First-principles data

Q: What does r2SCAN (VASP, relaxed, force limit: 0.01, spin orbit: False) give for In for Si in plane 4 (site 1, with 4 Si as neighbours) at a contact of amorphous Ti0.50Si0.50 on Si, sample 11?
A: The bulk-to-site segregation energy is -0.77 eV, the shift in the Schottky barrier for electrons is 0.398 eV and the excess volume introduced by the dopant is 7.12 Å³.

Task: estimate the HSE06 (VASP) result for the Pd/Ru/Ir(111) surface (one Pd layer) with adsorbed oxygen.
Answer: adsorption energy of oxygen at a coverage of 1/4 ML -0.411 eV, incremental adsorption energy of O from 1/4 to 1/2 ML coverage 0.15 eV, differential O adsorption energy from 1/2 to 1 ML 1.21 eV and ΔWF at 1/4 ML coverage 1.68 eV

Task: estimate the a tunnelling model on HSE06 (our DFT code, unrelaxed) result for the Ga-for-Si substitution in layer 2 of a-Ni₀.₅₀(Si,Ge)0.50/Si₀.₅Ge₀.₅ interface sample 1 (site 2, NN: 2 Ge + 2 Si).
Answer: log10 of the specific contact resistivity in Ω·cm² -9.29

Task: estimate the r2SCAN (VASP) result for surface oxygen on a monolayer Rh film on Ir(111) after 10 × 10⁻⁶ Torr·s of O₂ at 450 K.
Answer: Ead of the most recently adsorbed O atoms -2.12 eV and average adsorption energy E_ads per oxygen adatom -2.15 eV

Task: estimate the PET-MAD (a learned potential, unrelaxed) result for S for Si in the film (site 1, with 2 Ti and 4 Si as neighbours) at a contact of amorphous Ti0.50Si0.50 on Si, wide sample 2.
Answer: bulk-to-site segregation energy -1.00 eV

Task: estimate the MP2 (Psi4) result for the BF insertion step at the H₃Si–PH₂ bond.
Answer: E_bind of the complex 4.13 kJ/mol, ΔE‡ for insertion 61.34 kJ/mol and reaction energy E_rxn -174.24 kJ/mol

Task: estimate the PET-MAD (a learned potential) result for Si hopping along Ge(for Si⁰)-Si²⁺-O at a rough Si(001)/SiO2 interface (entry 27: Si-Si 2.45 Å, Si-O-Si 142°) at +1.0% strain.
Answer: energy of formation relative to the atom in the silicon crystal 2.91 eV and energy difference for the hop (final minus initial) -0.583 eV

Q: What does r2SCAN (VASP, relaxed) give for Se for Ge in plane 1 (site 3, with 2 Ti and 3 Ge as neighbours) at a contact of amorphous Ti0.50Ge0.50 on Ge, sample 1?
A: The bulk-to-site segregation energy is -1.57 eV, the shift in the Schottky barrier for electrons is -0.0576 eV and the excess volume introduced by the dopant is 1.52 Å³.

Q: What does BEEF-vdW (VASP, free layers: 2, k points: 12, layers: 6) give for atomic oxygen on the Rh(111) surface?
A: The adsorption energy of oxygen at a coverage of 1/4 ML is -1.82 eV, the incremental adsorption energy of O from 1/4 to 1/2 ML coverage is -1.35 eV, the ΔWF at 1/4 ML coverage is 0.58 eV and the surface-normal vibrational wavenumber of O at 1/4 ML is 462 1/cm.

Task: estimate the a tunnelling model on r2SCAN (VASP, relaxed) result for As for Si in plane 2 (site 3, with 2 Ge and 2 Si as neighbours) at a contact of amorphous Ti0.50(Si,Ge)0.50 on Si0.5Ge0.5, wide sample 6.
Answer: log10 of the specific contact resistivity in Ω·cm² -9.09

Q: What does a tunnelling model on HSE06 + spin-orbit coupling give for substitutional B on Ge site 3 (4 Ti and 3 Si neighbors) in the amorphous Ti₀.₅₀(Si,Ge)0.50 contact film on Si₀.₅Ge₀.₅ (wide sample 3)?
A: The log10 of the specific contact resistivity in Ω·cm² is -8.71.

Task: estimate the PET-MAD (a learned potential, unrelaxed) result for Sn for Si in plane 4 (site 1, with 4 Si as neighbours) at a contact of amorphous Mo0.33Si0.67 on Si, sample 2.
Answer: bulk-to-site segregation energy 0.01 eV

Q: What does a tunnelling model on r2SCAN (VASP, relaxed, datasets: semicore) give for S for Ge in the film (site 8, with 9 Ti as neighbours) at a contact of amorphous Ti0.62(Si,Ge)0.38 on Si0.5Ge0.5, sample 3?
A: The log10 of the specific contact resistivity in Ω·cm² is -9.01.

Q: What does PET-MAD (a learned potential) give for a Σ3(111) boundary in copper with one atom removed from the tightest site per 2-fold cell?
A: The grain boundary segregation energy per defect is -0.141 eV and the grain boundary excess volume is 0.655 Å.

Task: estimate the PET-MAD (a learned potential) result for P hopping along O-Si⁴⁺-O at a Si(110)/SiO2 interface, model C (around 23: Si-O-Si 140° and 130°).
Answer: energy of formation relative to the atom in the silicon crystal 4.30 eV and energy difference for the hop (final minus initial) -0.445 eV

Q: What does PET-MAD (a learned potential) give for the phosphorus jump along O–Si(IV)–CH₂, with the CH₂ group replacing oxygen, at the interface between Si(111) and SiO₂ (site 37 of model A, Si–O–Si angles of 159° and 132°)?
A: The energy difference for the hop (final minus initial) is 0.102 eV and the E_mig is 2.43 eV.

Task: estimate the HSE06 (VASP) result for a -2%-strained ruthenium (0001) surface with adsorbed O atoms.
Answer: adsorption energy of oxygen at a coverage of 1/4 ML -2.77 eV, incremental adsorption energy of O from 1/4 to 1/2 ML coverage -2.09 eV, differential O adsorption energy from 1/2 to 1 ML -1.54 eV and ΔWF at 1/4 ML coverage 0.49 eV

Task: estimate the r2SCAN (CP2K, relaxed) result for sulfur migrating along Si⁰-Si²⁺-O (entry 55, with 2.36 Å Si-Si bond and 153° Si-O-Si angle) at the model B interface between (001) silicon and SiO₂ at a strain of -1.5%.
Answer: energy difference for the hop (final minus initial) 2.28 eV and E_mig 3.07 eV

Task: estimate the PET-MAD (a learned potential) result for the S-doped Σ5(310) boundary of copper (dopant replacing the host atom at the compressed site, vacancy at the expanded site).
Answer: grain boundary segregation energy per defect -0.672 eV and grain boundary excess volume 1.46 Å

Q: What does PET-MAD (a learned potential) give for a Σ3(112) boundary in iridium containing an interstitial sulfur impurity at site 1?
A: The grain boundary segregation energy per defect is -0.63 eV, the grain-boundary energy γGB is 0.287 J/m^2 and the grain boundary excess volume is 0.763 Å.

Task: estimate the PET-OMATPES (a learned potential) result for a Σ19(331) grain boundary in Co with F in hole 1.
Answer: grain boundary segregation energy per defect -2.54 eV, grain-boundary energy γGB -1.64 J/m^2 and grain boundary excess volume 0.905 Å

Q: What does r2SCAN give for C for Si in the film (site 2, with 2 Ti, 1 Ge and 2 Si as neighbours) at a contact of amorphous Ti0.33(Si,Ge)0.67 on Si0.5Ge0.5, sample 2?
A: The excess volume introduced by the dopant is -13.5 Å³, the residual energy following removal of the dopant impurity is 0.00017 eV and the absolute value of the volume change that persists after the dopant is removed is 0.050 Å³.

Q: What does OrbMol (a learned potential, on PBE0 structures) give for the CFCl insertion step at the H₃Si–NH₂ bond?
A: The E_bind of the complex is 17.07 kJ/mol, the ΔE‡ for insertion is 91.38 kJ/mol and the reaction energy E_rxn is -198.05 kJ/mol.

Q: What does PET-MAD (a learned potential) give for O hopping along O-Si⁴⁺-O at a Si(110)/SiO2 interface, model D (around 16: Si-O-Si 129° and 152°)?
A: The energy difference for the hop (final minus initial) is 0.155 eV and the E_mig is 1.12 eV.